Calculated properties

compound; symmetry; system; theory; remark; result
tin hafnium niobium sulfide (SnHfNb2S8); P3m1, no. 156; neutral missing sulfur atom (site 8 of 8), 48-atom cell, chemical potentials of the pure elements; SevenNet-0 (machine-learned potential); doubtful: it includes the strain energy of another functional's geometry; energy of formation 0.93 eV
FeCoB2; Pmn21; -; DFT-PBE; -; "electronic DOS in a window of about ±0.2 eV centered on the Fermi energy 0.597 states/eV per atom; spin polarization P close to the Fermi level -66.20 %; maximum local spin moment 1.212 μB"
palladium niobium sulfide (PdNb2S6); -; neutral missing sulfur atom (site 2 of 3) in a sheet, 27-site supercell; DFT (LDA); doubtful: the average over energy may be far from the value at the Fermi level itself, and can even change the other way; electronic DOS in a window of about ±0.4 eV centered on the Fermi energy 0.246 states/eV per atom
NbAs2; I4/mmm; (110) surface, 12.0 Å film; DFT-r2SCAN; doubtful: it includes the strain energy of another functional's geometry; surface energy 0.71 J/m2
PtAgCuZn; Pmm2; (110) surface, 4.5 Å film; r²SCAN+D3(BJ)-ATM+SOC; doubtful: the k-mesh, or the interpolation on it, may be too coarse; workfunction 4.82 eV
In2SiS; R3m; -; DFT (LDA); -; E_f -0.11 eV/atom
intermetallic Fe2CoNi2; Imm2, no. 44; -; DFT-r2SCAN; -; net magnetic moment μ 1.79 Bohr magnetons per atom
ordered Hf0.25Zr0.75N; P-1, no. 2; selenium incorporated on the nitrogen sublattice (site 5 of 5), 1/16 substitution; DFT-PBEsol; -; substitutional energy 4.35 eV